First-principles data

oxygen on the (111) face of iridium subjected to +2% strain
functional: the mean of r2SCAN and BEEF-vdW
adsorption energy E_ads of O at 1/4 monolayer: -1.75 eV
ΔE_ads(O, 1/4 → 1/2 ML): -1.39 eV
differential E_ad of O (θ from 1/2 to 1 ML): -0.65 eV
work function change at 1/4 ML: 0.13 eV
ν(O–surface) at 1/4 ML coverage: 457 cm⁻¹
surface–subsurface layer swap energy with adsorbed O: 0.00 eV per atom

oxygen on a monolayer of Pt on Ag on Pt(111)
functional: BEEF-vdW (VASP, free layers: 3, k points: 12, layers: 6, spin orbit: False)
adsorption energy E_ads of O at 1/4 monolayer: -0.94 eV
ν(O–surface) at 1/4 ML coverage: 440 cm⁻¹

oxygen on a monolayer of Ni on Ni on Cu(111) at -1% strain
functional: r2SCAN (our DFT code, free layers: 2, k points: 12, layers: 4)
adsorption energy E_ads of O at 1/4 monolayer: -2.57 eV

oxygen on the (111) face of silver subjected to -4% strain
functional: HSE06 (VASP, free layers: 2, k points: 12, layers: 4)
adsorption energy E_ads of O at 1/4 monolayer: 0.34 eV
work function change at 1/4 ML: 1.75 eV